DFT results

Formula, Space group, System, Functional, Volume [Å³/atom]
Au4Si, "I-42m, no. 121", -4.5% uniaxial strain along [110], DFT-LDA, 17.1
AcAg2BSe3S, "P1, no. 1", -, HSE06 hybrid DFT, 22.3
Mo5Sn, "Cmmm, no. 65", -, r2SCAN meta-GGA, 16.3
Nb2CuAl3, "R-3m, no. 166", -, PET-OMat-S (machine-learned potential), 15.3